First-principles data

Compound & Case & Method & Remark & Result \\
\hline
hydroxylated monoclinic HfO2(-111), with 2.3 terminal OH and 2.3 bridging OH per nm² & recoil ejection of O from the surface, kick along the outward normal to the O atom, which has 3 O-Hf bonds to the surface and lies 1.75 Å below the highest atom, 1.31 nm² cell at 0 K & PBEsol on r²SCAN geometries & not checked against measurements & unrelaxed removal energy of neutral O (all atoms fixed) 9.96 eV \\
metal–ferroelectric–metal stack (P4mm PbZr0.5Ti0.5O3 (001) film, VN (001) electrodes, short-circuited) & 17 cation planes thick, ending in (Zr,Ti)O2, ordered alloy, rock-salt VN strained to fit the film, abrupt single-domain model, planes counted from the interface that the polarization points away from & r²SCAN+rVV10 & not checked against measurements & out-of-plane polar offset Δz(cation–anion) at cation plane 13 0.33 Å; out-of-plane polar offset Δz(cation–anion) at cation plane 14 0.44 Å; out-of-plane polar offset Δz(cation–anion) at cation plane 15 0.30 Å; out-of-plane polar offset Δz(cation–anion) at cation plane 16 0.43 Å; out-of-plane polar offset Δz(cation–anion) at cation plane 17 0.16 Å \\
β-Si3N4(0001) with 6.0 NH2 and 6.0 NH per nm² & band of the scissor of NH2 bonded to Si (one mode per cell) at the reacting site before the step N-H* + B2H6 → N-B2H5* + H2, 1.5 nm² cell & r²SCAN+rVV10 & not checked against measurements & IR intensity per cell with the field normal to the surface 30 km/mol \\
c-In2O3 & substitutional N on the O site, net magnetization 0 μB (q = +1), 1 μB (q = 0) & DD-r²SCAN & one charge is never the lowest (negative U); a lower electronic state was found; from an extrapolated curve; such values missed their lab check & Franck–Condon relaxation energy in charge state 0 after a vertical transition from charge state +1 4.10 eV \\